Calculated properties

TiSi2C3 (P3m1) by PET-OMat-S (machine-learned potential) => compression modulus 184 GPa
SnHfSi2O8 (Pmmm) by HSE => computed minimum direct band gap 3.463 eV